With DFT (PBEsol), we obtain for SnVTa (space group Imma, no. 74) (on the lattice of TaVAl) an electronic density of states near the Fermi level (within about 0.2 eV) of 0.737 states/eV per atom, a Drude plasma energy ħω_p averaged over directions of 3.085 eV and a direction-averaged ρλ of 15.14 10⁻¹⁶ Ω m². Calculations on Mg2Sc6N (space group Fm-3m) with DFT (LDA) (remark: doubtful: the average over energy may be far from the value at the Fermi level itself, and can even change the other way) yield an electronic density of states near the Fermi level (within about 0.2 eV) of 1.196 states/eV per atom. With DFT (r2SCAN), we obtain for SnZnLi (space group F-43m, no. 216) an electronic density of states near the Fermi level (within about 0.2 eV) of 0.352 states/eV per atom, an average vF of 11.88 10⁵ m/s, a Drude plasma energy ħω_p averaged over directions of 8.393 eV and a direction-averaged ρλ of 8.525 10⁻¹⁶ Ω m². With hybrid DFT (HSE06), we obtain for CuAuLa₂ (space group Pm, no. 6) an electronic density of states near the Fermi level (within about 0.2 eV) of 0.609 states/eV per atom and an average vF of 3.601 10⁵ m/s. Calculations on Al₃CuPt₂ (space group P-3m1, no. 164) with DFT (r2SCAN) yield an electronic density of states near the Fermi level (within about 0.2 eV) of 0.205 states/eV per atom, a Drude plasma energy ħω_p averaged over directions of 6.262 eV, an ωp (basal plane) of 6.880 eV, an unscreened plasma frequency along c of 4.792 eV, a direction-averaged ρλ of 13.29 10⁻¹⁶ Ω m² and a ρ0λ within the basal plane of 11.00 10⁻¹⁶ Ω m². With DFT (LDA), we obtain for MgCdPt2In2 (space group P-4m2) (-1% biaxial strain in the (001) plane) an electronic density of states near the Fermi level (within about 0.2 eV) of 0.406 states/eV per atom. Calculations on GeSn4C (space group Cm) (at 1.5 GPa) with hybrid DFT (HSE06) yield an electronic density of states near the Fermi level (within about 0.2 eV) of 0.097 states/eV per atom. With LAK, we obtain for A15 CoV₃ (remark: doubtful: the average over energy may be far from the value at the Fermi level itself, and can even change the other way) an electronic density of states near the Fermi level (within about 0.2 eV) of 0.654 states/eV per atom. With HSE12s, we obtain for Sc2Ni2Si (space group Immm) (-2.25% biaxial strain in the (001) plane) an electronic density of states near the Fermi level (within about 0.2 eV) of 0.543 states/eV per atom, an elastic strain energy of 12.62 meV/atom and an average in-plane stress (σxx + σyy)/2 (tensile > 0) of -5.715 GPa. With DFT (LDA), we obtain for ZnRhNiTa (space group I-4m2, no. 119) (on the lattice of TaIrRhZn) an electronic density of states near the Fermi level (within about 0.2 eV) of 0.823 states/eV per atom, an average vF of 1.953 10⁵ m/s and a largest on-site spin moment of 0.000 μ_B. Calculations on GaNiF₆ (space group R-3, no. 148) with SCAN+rVV10 yield an electronic density of states near the Fermi level (within about 0.2 eV) of 0.483 states/eV per atom and a spin polarization around the Fermi energy of 100 %. With SCAN+rVV10, we obtain for MgLa (space group Imma, no. 74) an electronic density of states near the Fermi level (within about 0.2 eV) of 0.838 states/eV per atom and an average vF of 3.680 10⁵ m/s. Calculations on Ta₂PtS₃Se₃ (space group P3m1, no. 156) with SCAN+rVV10 yield an electronic density of states near the Fermi level (within about 0.2 eV) of 0.418 states/eV per atom. With DFT (PBEsol), we obtain for VZr₂HfN₄ (space group Pmmm, no. 47) an electronic density of states near the Fermi level (within about 0.2 eV) of 0.444 states/eV per atom, a spin polarization around the Fermi energy of 17.57 %, a polycrystalline shear modulus in the Voigt-Reuss-Hill approximation of 153.8 GPa, a polycrystalline Young's modulus (Hill) of 384.2 GPa, a largest on-site spin moment of 0.965 μ_B and a Hill-averaged Poisson ratio of 0.249. Calculations on TaLuGe₄ (space group Amm2, no. 38) with SCAN+rVV10 yield an electronic density of states near the Fermi level (within about 0.2 eV) of 0.255 states/eV per atom. Calculations on Nb₃W₅ (space group Pm, no. 6) with PBEsol+SOC yield an electronic density of states near the Fermi level (within about 0.2 eV) of 0.812 states/eV per atom. Calculations on Ir₂YMg₂ (space group I4/mmm, no. 139) with hybrid DFT (HSE06) yield an electronic density of states near the Fermi level (within about 0.2 eV) of 0.278 states/eV per atom. With r2SCAN+rVV10, we obtain for Ti₃Te₂ (space group I4/mmm, no. 139) an electronic density of states near the Fermi level (within about 0.2 eV) of 0.737 states/eV per atom. Calculations on RhLa₂Ge (space group Amm2, no. 38) with optB88-vdW yield an electronic density of states near the Fermi level (within about 0.2 eV) of 0.914 states/eV per atom and an average vF of 2.770 10⁵ m/s. Calculations on Ba2CuAuO4 (space group P4/mmm) with mBEEF yield an electronic density of states near the Fermi level (within about 0.2 eV) of 0.735 states/eV per atom, a spin polarization around the Fermi energy of 1.25 % and a largest on-site spin moment of 0.244 μ_B. Calculations on CaLiPb (space group I4/mmm) with DFT (PBEsol) yield an electronic density of states near the Fermi level (within about 0.2 eV) of 0.661 states/eV per atom. With HSEsol, we obtain for PdFe₇ (space group Im-3m, no. 229) an electronic density of states near the Fermi level (within about 0.2 eV) of 0.466 states/eV per atom, a spin polarization around the Fermi energy of -57.33 % and a largest on-site spin moment of 3.137 μ_B. With HSE06+D3(BJ), we obtain for TaHf₂Se₃Te₃ (space group P3m1, no. 156) (-1.5% biaxial strain in the (0001) plane) an electronic density of states near the Fermi level (within about 0.2 eV) of 0.345 states/eV per atom, an elastic strain energy of 4.665 meV/atom and an average in-plane stress (σxx + σyy)/2 (tensile > 0) of -2.119 GPa. Calculations on Rh₄CaP₃ (space group P4/mmm, no. 123) with r2SCAN+SOC yield an electronic density of states near the Fermi level (within about 0.2 eV) of 0.345 states/eV per atom.